TaSiC2 in P-4m2, on the lattice of TiSiC2 by LDA → density of electronic states g(E) within roughly 0.2 eV on either side of the Fermi level 0.523 states/eV per atom, average v_F 4.126 10⁵ m/s
TiBi2ScO6 in R3, at the lattice parameters of TiBi2FeO6 by optPBE-vdW → density of electronic states g(E) within roughly 0.2 eV on either side of the Fermi level 0.432 states/eV per atom
SnPd2Cu in P4/mmm by LDA → density of electronic states g(E) within roughly 0.2 eV on either side of the Fermi level 0.368 states/eV per atom, average v_F 7.269 10⁵ m/s, Voigt–Reuss–Hill shear modulus 56.85 GPa, VRH-averaged elastic modulus E 154.6 GPa, elastic constant C11 234.3 GPa, elastic constant C12 150.8 GPa
Hf3In2 in R-3m by LAK → density of electronic states g(E) within roughly 0.2 eV on either side of the Fermi level 0.823 states/eV per atom